First-principles data

At the mBEEF level, hafnium bismuth telluride (HfBiTe) (R-3m) shows a density of states within about 0.2 eV of the Fermi level of 0.437 states/eV per atom.